First-principles data

We ran r2SCAN with half a core hole on the O atom (of those within 4 Å) whose 1s level changes most at an O vacancy (charge +2) in amorphous In-Ga oxide (In:Ga = 3:1) (remark: such values missed their lab check; a learned potential made the glass; some sites aren't minima in HSE06; some sites include a lasting rearrangement of the glass) and found that its 1-sigma spread of the intensity-weighted mean energy of the O K-edge absorption over 35 sites is 0.35 eV, its spectral centroid Ec of the O K-edge absorption over 528–548 eV at 1 eV broadening, calibrated using the measured ZnO peak and averaged over the 7 sites with 2 In + 1 Ga coordination is 538.73 eV, its spectral centroid Ec of the O K-edge absorption over 528–548 eV at 1 eV broadening, calibrated using the measured ZnO peak and averaged over the 6 sites with 2 In + 2 Ga coordination is 538.72 eV, its centre of gravity of the oxygen K-edge absorption spectrum over 528–548 eV, with 1 eV broadening and calibration to the measured peak of ZnO, averaged across the 6 sites with 3 In as bonded neighbours is 538.39 eV, its spectral centroid Ec of the O K-edge absorption over 528–548 eV at 1 eV broadening, calibrated using the measured ZnO peak and averaged over the 6 sites with 3 In + 1 Ga coordination is 538.44 eV and its centre of gravity of the oxygen K-edge absorption spectrum over 528–548 eV, with 1 eV broadening and calibration to the measured peak of ZnO, averaged across the 8 sites with 4 In as bonded neighbours is 538.11 eV.